Compound, Space group, Case, Functional, Workfunction [eV], observed
Lu7Bi8RuO32, "P1, triclinic", (10-1) face, r2SCAN, 4.70, -
Hg, "R-3m, rhombohedral", (10-14) face, r2SCAN, 4.44, "Hg (solid, R-3m): work function = 4.49 eV"
Sc5ZrN4, C2/m, (100) surface, r²SCAN+rVV10, 2.74, -
Hf3NiGe3, C2/m, "(20-1) surface, no spin", r2SCAN, 4.44, -
V4Ga2CN, "P-3m1, trigonal", (10-10) face, r2SCAN, 4.11, -
TbMn2Ge2, "I4/mmm, tetragonal", (112) face, r2SCAN, 4.20, -
Ca3Au4, "R-3, rhombohedral", (11-20) face, r2SCAN, 3.40, -
ScMoGe, "I4/mmm, tetragonal", (001) face, r2SCAN, 2.90, -